Calculated properties

When S substituting for Si in the film (site 8, 5 Ti and 3 Si neighbors) of the amorphous Ti0.50Si0.50/Si contact (wide sample 9) is calculated with HSE06 + SOC, the energy of segregation from the bulk is -2.26 eV and the electron Schottky barrier shift ΔφBn is -0.004 eV.
When a Σ5(310) grain boundary in Mo with substitutional S at the loose site is calculated with PET-MAD (a learned potential), the segregation energy per point defect is -2.17 eV and the grain-boundary free volume is 0.990 angstrom.
When oxygen on Pt_ML/Ir/Ti(0001) is calculated with PET-MAD (a learned potential), the adsorption energy of atomic oxygen at 1/4 monolayer coverage is -2.49 eV, the energy of adsorption of additional oxygen from 1/4 up to 1/2 monolayer coverage is -1.85 eV, the differential adsorption energy of oxygen on going from 1/2 to 1 monolayer is -0.545 eV and the ν⊥(O) at 1/4 ML is 346 cm⁻¹.
We ran PET-MAD (a learned potential, unrelaxed) on Sb for Si in plane 5 (site 1, with 1 Ge and 3 Si as neighbours) at a contact of amorphous Ti0.50(Si,Ge)0.50 on Si0.5Ge0.5, sample 4 and found that its energy of segregation from the bulk is 0.0449 eV.
When Se in a void on the film side of the a-Ti0.50Si0.50/Si interface (wide sample 6, site 1, coordinated by 1 Ti and 7 Si) is calculated with HSE06 + SOC, the energy of segregation from the bulk is -1.74 eV and the electron Schottky barrier shift ΔφBn is -0.0996 eV.
When the Cu Σ5(310) GB with interstitial C (site 2) and S substituting for Cu at the small-volume site is calculated with PET-MAD (a learned potential), the segregation energy per point defect is -0.575 eV and the grain-boundary free volume is 1.35 angstrom.
We ran OrbMol (a learned potential, on PBE0 structures) on the loss of C2F4 from H2(H3C)Si–CF2CF3 and found that its energy barrier is 2.287 eV and its net energy change on reaction is 0.251 eV.
We ran PET-MAD (a learned potential, unrelaxed) on sample 4 of the Si/amorphous Ti0.62Si0.38 junction with Si replaced by Sn at site 10 of the film (neighbour shell of 7 Ti and 2 Si) and found that its energy of segregation from the bulk is 1.39 eV.
When substitutional Al on Ge site 2, coordinated by 3 Ti, 2 Ge and 1 Si, in atomic layer 1 of the Si0.5Ge0.5/amorphous Ti0.50(Si,Ge)0.50 interface (sample 10) is calculated with HSE06 + SOC, the energy of segregation from the bulk is -0.511 eV and the electron Schottky barrier shift ΔφBn is 0.0707 eV.
We ran HSE06 + SOC on the P dopant occupying void site 2, surrounded by 1 Ti and 4 Si atoms, in the film of amorphous-Ti0.50Si0.50-on-Si contact sample 1 and found that its energy of segregation from the bulk is -0.768 eV and its electron Schottky barrier shift ΔφBn is 0.106 eV.
We ran PET-MAD (a learned potential) on C migration along S_O-Si⁴⁺-O at the Si(110)/SiO2 interface under -2.0% strain (model A, around site 8, Si-O-Si angles 129° and 153°) and found that its E_f (relative to the atom in c-Si) is 3.35 eV and its site energy difference (final site minus initial site) is 0.799 eV.
When O/Pd(1 ML)/Au(111) (30 L O2 dosed at 400 K) is calculated with kinetic Monte Carlo on the mean of r²SCAN and BEEF-vdW, the oxygen coverage is 0.19 ML.
When a (10-14) ruthenium grain boundary (form 2) with both the spacious and the compressed lattice site vacant is calculated with LDA (CP2K, on a learned potential's structure), the RA product is 0.6917 fΩ m².
When S migration along the Sn–Se–Ge path at the Si(111)/SiO2 interface, with Sn, Se and Ge replacing Si¹⁺, O and Si⁴⁺, respectively (model C, across 32, Si–O–Si angle 144°) is calculated with PET-MAD (a learned potential), the site energy difference (final site minus initial site) is -0.0532 eV and the migration energy barrier is 0.119 eV.
When the process in which HF and CH3OH jointly react with H2FSi-OCH3 is calculated with OrbMol (a learned potential, on PBE0 structures), the energy barrier is -0.344 eV and the net energy change on reaction is -0.311 eV.
We ran PET-MAD (a learned potential) on O on Rh(111) under +3.5% strain and found that its adsorption energy of atomic oxygen at 1/4 monolayer coverage is -3.22 eV, its energy of adsorption of additional oxygen from 1/4 up to 1/2 monolayer coverage is -2.63 eV, its differential adsorption energy of oxygen on going from 1/2 to 1 monolayer is -1.81 eV and its ν⊥(O) at 1/4 ML is 471 cm⁻¹.
We ran OrbMol (a learned potential, on PBE0 structures) on the insertion of SiH(NH2) into the H3Si–NH2 bond and found that its entrance-channel well depth is 34.80 kJ/mol, its insertion barrier height is 13.96 kJ/mol and its overall reaction energy is -152.45 kJ/mol.
We ran PET-MAD (a learned potential) on Si(111)/SiO2 interfacial H hop (strain -1.5%, path Si⁰-Si³⁺-O, model E, entry no. 1, r(Si-Si) = 2.33 Å, θ(Si-O-Si) = 114°) and found that its E_f (relative to the atom in c-Si) is -0.441 eV and its migration energy barrier is 0.652 eV.
When Ir Σ5(210) GB + H_i (site 1) + H_i (site 2) is calculated with PET-MAD (a learned potential), the segregation energy per point defect is -0.738 eV and the grain-boundary free volume is 0.660 angstrom.
When O/Hf/Zr/Hf(0001) at +2% strain is calculated with BEEF-vdW (Quantum ESPRESSO), the adsorption energy of atomic oxygen at 1/4 monolayer coverage is -6.05 eV and the work function change at 1/4 ML is -0.10 eV.
We ran r²SCAN (VASP, relaxed) on sample 6 of the Si/amorphous Ti0.50Si0.50 junction with Si replaced by Ga at site 1 of the film (neighbour shell of 2 Ti and 4 Si) and found that its energy of segregation from the bulk is -0.916 eV, its electron Schottky barrier shift ΔφBn is 0.0754 eV and its volume increase due to the dopant is 3.24 Å3.
We ran PET-MAD (a learned potential) on C diffusion via CH2–Si⁴⁺–CH2 (CH2 on O sites) around site 25 in Si(110)/SiO2 interface model D (∠Si–O–Si = 141° and 127°) at a strain of +0.3% and found that its site energy difference (final site minus initial site) is 0.863 eV and its migration energy barrier is 5.02 eV.
We ran PET-MAD (a learned potential, unrelaxed) on sample 2 of the junction between amorphous Ti0.62(Si,Ge)0.38 and the underlying Si0.5Ge0.5 with one S atom in an interstice of the film (site 3, coordination shell of 1 Ti, 1 Ge and 5 Si) and found that its energy of segregation from the bulk is 2.35 eV.
When the Si diffusion step along Si(0)-Si(II)-O at the Si(001)-SiO2 boundary (structure A, entry 3, 2.40 Å Si-Si bond, 126° Si-O-Si angle) is calculated with PET-MAD (a learned potential), the E_f (relative to the atom in c-Si) is 3.75 eV and the migration energy barrier is 0.121 eV.
We ran PET-MAD (a learned potential) on O on Be(0001) under +2% strain and found that its adsorption energy of atomic oxygen at 1/4 monolayer coverage is -4.65 eV, its energy of adsorption of additional oxygen from 1/4 up to 1/2 monolayer coverage is -4.89 eV, its differential adsorption energy of oxygen on going from 1/2 to 1 monolayer is -4.09 eV and its ν⊥(O) at 1/4 ML is 440 cm⁻¹.
We ran HSE06 (our DFT code) on O on Pd(111) under -4.8% strain and found that its adsorption energy of atomic oxygen at 1/4 monolayer coverage is -0.509 eV and its work function change at 1/4 ML is 0.57 eV.
When oxygen on a monolayer of Os on Ag on Au(111) at +1.5% strain is calculated with the mean of r²SCAN and BEEF-vdW, the adsorption energy of atomic oxygen at 1/4 monolayer coverage is -4.37 eV, the energy of adsorption of additional oxygen from 1/4 up to 1/2 monolayer coverage is -3.50 eV, the differential adsorption energy of oxygen on going from 1/2 to 1 monolayer is -1.96 eV, the ν⊥(O) at 1/4 ML is 321 cm⁻¹ and the surface–subsurface layer swap energy with adsorbed O is 1.2 eV per atom.
When As substituting for Ge in an amorphous Ti0.50(Si,Ge)0.50 contact film on Si0.5Ge0.5 (sample 7, site 3, 1 Ti and 3 Si neighbors) is calculated with a tunnelling model on r²SCAN (VASP, relaxed), the common logarithm of the specific contact resistance ρc in Ω·cm² is -9.11.
We ran r²SCAN (VASP, relaxed, spin orbit: False) on Sb for Ge in plane 4 (site 1, with 4 Ge as neighbours) at a contact of amorphous Ti0.50Ge0.50 on Ge, sample 1 and found that its energy of segregation from the bulk is -0.29 eV, its electron Schottky barrier shift ΔφBn is -0.628 eV and its volume increase due to the dopant is 9.00 Å3.
When O on Al(111) under +2% strain is calculated with PET-MAD (a learned potential), the adsorption energy of atomic oxygen at 1/4 monolayer coverage is -5.42 eV, the energy of adsorption of additional oxygen from 1/4 up to 1/2 monolayer coverage is -5.78 eV, the differential adsorption energy of oxygen on going from 1/2 to 1 monolayer is -6.21 eV and the ν⊥(O) at 1/4 ML is 376 cm⁻¹.
When B hopping along O-Si⁴⁺-O at a Si(001)/SiO2 interface, model B (around 10: Si-O-Si 137° and 121°) is calculated with r²SCAN (VASP, relaxed, arrangements: 3, test path: True), the site energy difference (final site minus initial site) is 0.920 eV and the migration energy barrier is 2.69 eV.
When P for Si in the film (site 4, with 2 Ti, 1 Ge and 2 Si as neighbours) at a contact of amorphous Ti0.50(Si,Ge)0.50 on Si0.5Ge0.5, sample 11 is calculated with a tunnelling model on r²SCAN (VASP, relaxed), the common logarithm of the specific contact resistance ρc in Ω·cm² is -8.72.